- tetragonal Ba<sub>2</sub>MnSeO<sub>6</sub> (P4/mmm, no. 123), on the lattice of Ba2MnTeO6: DFT-HSE06 calculated band-gap energy 0.00 eV
- trigonal ZrW<sub>4</sub>Se<sub>10</sub> (P-3m1, no. 164): rVV10 average DOS within approximately ±0.4 eV of the Fermi level 0.489 states/eV per atom